First-principles data

MACE-MPA-0+D3(BJ) (machine-learned potential) predicts that Cu2K2SSe [Amm2] has a lowest optical-branch frequency at the BZ center (negative for an imaginary mode) of 25.03 cm^-1.